Computed values

PBEsol predicts that Ru3Ni5Ge2Si2 [P3m1] (+1.6% biaxial strain in the (0001) plane, other dimensions held) has a computed band gap E$_g$ of 0.0 eV.
MACE-MPA-0 (machine-learned potential) predicts that YScGaN$_3$ [I4mm, #107] (keeping the YScInN$_3$ lattice) (remark: without LO-TO splitting) has a highest Γ-point phonon frequency of 577 cm^-1.
PW91+U gives NiO (nickel(II) oxide) [R$\bar{3}$m, #166] a maximum spin magnetic moment on a single atom of 1.723 Bohr magnetons. Measurements on NiO (R-3m) find an ordered moment of 1.8 μB (NaCl type, rhombohedrally distorted, for Ni).
r2SCAN predicts that Cr$_3$Co$_3$O$_8$ [R$\bar{3}$m, #166] has a total magnetic moment per atom of 0.2 μB/atom.
PBE+U gives CaAgVF$_6$ [P$\bar{3}$1c, #163] a maximum spin magnetic moment on a single atom of 1.890 Bohr magnetons.
PBE+U gives LiMn3O2F6 [P21/c] a volume per atom of 11 Å3/atom.
rev-vdW-DF2 predicts that C (carbon) [R$\bar{3}$m, #166] (ε$_{biax}$ = +0.8% in the (0001) plane) (remark: without LO-TO splitting) has a highest Γ-point phonon frequency of 1515 cm^-1. Experiment gives unstrained C (diamond, Fd-3m) a highest zone-centre phonon of 1332 cm⁻¹ (single crystal, T2g, Raman).
PET-OMat-S (machine-learned potential) predicts that Al$_3$P$_2$As [Cm, #8] has a G$_{VRH}$ of 43.92 GPa, an isotropic Young's modulus in the Voigt–Reuss–Hill (VRH) scheme of 110.8 GPa, a highest zone-center phonon frequency of the computed cell of 423.1 cm^-1 and a total energy with respect to the Imm2-ordered phase of 2.182 meV/atom.
PBEsol gives cubic TlCrF$_3$ an average DOS within approximately ±0.4 eV of the Fermi level of 0.217 states/eV per atom, a spin polarisation near the Fermi level of 96.47 % and a maximum spin magnetic moment on a single atom of 3.175 Bohr magnetons.
PBEsol gives HfSn$_2$GeO$_8$ [Pm, #6] a computed band gap E$_g$ of 1.7 eV.
PBEsol predicts that orthorhombic barium plumbate (-0.5% uniaxial deformation along [100]) (remark: doubtful: the gap is so narrow that the bands may be inverted) has a hole effective mass m$_h$* harmonically averaged over directions of 0.703 m_0.
PET-OMAD-S (machine-learned potential) gives YNb$_3$C$_3$ [P$\bar{6}$m2, #187] (remark: doubtful: it relaxed to a cell whose proportions differ from the given one's by over 8%; without LO-TO splitting) a highest Γ-point phonon frequency of 631 cm^-1.